Calculated properties

Within HISS, a (1 1 0) slab of ordered InP0.25As0.75 [Pmn2_1, orthorhombic] (8.3 Å thick layer) is found to have a calculated band gap Eg of 1.42 eV.
A (0 0 1) slab of CaSnZn [Pnma, orthorhombic] (11.9 Å thick layer) was studied in HSE06 hybrid DFT, where its calculated band gap Eg equals 0.00 eV.
Within HSE06 hybrid DFT, Ge6Nb2Ta [C222, orthorhombic] is found to have a calculated band gap Eg of 0.00 eV.
The (001) surface of CaCo4As2 [P42/mnm] (9.0 Å film) was studied in HSE06 hybrid DFT, where its calculated band gap Eg equals 0.00 eV.
Within mBEEF, the (010) surface of KLiBr2 [Cmcm] (14.5 Å film) is found to have a calculated band gap Eg of 4.83 eV.
Within DSH, CaMo2O8Pb [I-4, tetragonal] is found to have a calculated band gap Eg of 4.65 eV.
Within HSE06 hybrid DFT, Ag3Au8Ga2 [Cmmm, orthorhombic] is found to have a calculated band gap Eg of 0.00 eV.
A (1 0 0) slab of Br2Cl4Cs2Te [I4/mmm, tetragonal] (11.3 Å thick layer) was studied in DFT (PBEsol), where its calculated band gap Eg equals 2.36 eV.
The (100) surface of Ca6ZnGa [I4/mmm] (5.2 Å film) was studied in DFT (PBEsol), where its calculated band gap Eg equals 0.00 eV.
NiScSn [P-62m, hexagonal] was studied in HSE06 hybrid DFT, where its calculated band gap Eg equals 0.00 eV.
Within DFT-LDA, Sn3PtS8 [P2/m] is found to have a calculated band gap Eg of 1.47 eV.
Within HSE06 hybrid DFT, Zr5Ga3 [I4/mcm] is found to have a calculated band gap Eg of 0.00 eV. In experiments on Zr5Ga3 (D8_8 (Mn5Si3 type), P63/mcm), the band gap is 0 eV (a metal, no gap).